When an O atom (in C2H6GaO3; bonded to O and C) of the adsorbed product of the step O-GaMe2* + O3 → O-GaMe(CH2-OOOH)* (earlier: GaMe3 binds at O-H and loses Me as CH4) on α-cristobalite SiO2 (101) with silanol number α_OH = 4.9 nm⁻² (single silanols) (at a coverage of 0.61/nm²) is calculated with r²SCAN ΔSCF on r²SCAN+rVV10 geometries (remark: its lab check passed, but had no case like this; the product may have lower forms), the core-level O 1s binding energy (from the vacuum level of the adsorbate-free surface, calibrated to one measured line) is 539.16 eV, the core-level O 1s binding-energy shift (relative to the substrate's own line) is 1.19 eV, the initial-state part of the O 1s shift (relative to the substrate's own line) is 1.55 eV and the final-state (screening) part of the O 1s shift (relative to the substrate's own line) is -0.36 eV.
When a surface O atom (bonded to 2 Al; 2.2 Å below the adsorbate-free surface's top heavy atom) beside reacted MoF6 (split into F5MoO (with O from the slab, with no bond to the surface) and F (on Al)) on am-Al2O3 with a surface OH concentration of 7.2 per nm² (at a coverage of 0.90/nm²) is calculated with r²SCAN ΔSCF on r²SCAN+rVV10 geometries (remark: its lab check passed, but had no case like this; one small patch, and a learned potential made the glass; the surface is metastable, as it has a lower form; includes a rearrangement of the slab; other products may be lower), the core-level O 1s binding energy (from the vacuum level of the adsorbate-free surface, calibrated to one measured line) is 535.47 eV, the core-level O 1s binding-energy shift (relative to the substrate's own line) is -0.56 eV, the initial-state part of the O 1s shift (relative to the substrate's own line) is -0.60 eV and the final-state (screening) part of the O 1s shift (relative to the substrate's own line) is 0.04 eV.